Calculated properties

Task: estimate the DFT-HSE06 result for interstitial argon in gallium aluminum phosphide (Ga3AlP4) (P-43m, No. 215) (an ordered alloy).
Answer: distance from the Ar atom to its nearest neighbour, Ga (charge +2) 2.50 Å and distance from the Ar atom to its nearest neighbour, Al (charge 0) 2.45 Å